| formula | symmetry | system | functional | remark | volume [Å³/atom] |
|---|---|---|---|---|---|
| trigonal Al1 As1 S1 Si1 | #156 | - | PET-OMat-S+D3(BJ) (machine-learned potential) | - | 21.7 |
| tetragonal Co1 Hf2 | #140 | - | HSE06 | - | 17.9 |
| rhombohedral Ag2 Cl6 Zr1 | #148 | biaxial ε<sub>∥</sub> = +1%, (0001) plane | rVV10 | - | 25.0 |
| B20 CrGe | #198 | - | BEEF-vdW | doubtful | 13.6 |